DFT results

r2SCAN meta-GGA predicts that GB diffusion of B in the Σ5 (210)[001] symmetric tilt GB of fcc Cu (remark: this method missed its lab check) has a Q = E_f + E_m along [001] (E_f = 0 if no defect must form) of 1.02 eV.

GGA-PBEsol predicts that Ca diffusion in bulk fcc Rh (remark: the same calculation in r2SCAN missed its lab check) has a total activation energy for diffusion of 3.51 eV.